Crystal & Symmetry & Case & Method & E(α = 1 μm⁻¹) [eV] & Static refractive index in the independent-particle approximation \\
\hline
In3GaP4 & P-43m & gap: name G₀W₀ from r²SCAN gap 1.662 direct_gap 1.662, wavelength: 589 & Independent particles on r2SCAN's bands & 1.70 & 3.00 \\
In$_{2}$GaP$_{3}$ & Imm2 & gap: name G₀W₀ from r²SCAN gap 1.662 direct_gap 1.662, wavelength: 589 & Independent particles on r2SCAN's bands & 1.76 & 3.01 \\